First-principles data

formula	symmetry	case	functional	density of states within about 0.4 eV of the Fermi energy [states/eV per atom]
Y3AgIn5	P31m, no. 157	-	r²SCAN	0.422
Sn5Ge4Si	Cm, no. 8	neutral tin vacancy defect (site 2 of 5), simulation box of 30 atoms	HSE	0.176
SrY3Au4Al4	Pm, no. 6	-	v2-sregTM	0.556
Ti2Pt2Se7Te	Pm, no. 6	-	r²SCAN	0.335
Ti6Pt7Al16	Fm-3m, no. 225	substitutional silicon impurity at the aluminum site (13-fold site), 1/16 substitution	HISS	0.202
Sc2Pd9Te	P4/mmm	Se substituting for Te, 1 in 4	HSEsol	0.328
Nb2Pd	P4/nmm	Hf substituting for Nb (next to 13 Nb and 1 Pd), 1 in 16	r2SCAN+SOC	0.833
Ba2AgCu	R3m, no. 160	-	HSE12	0.591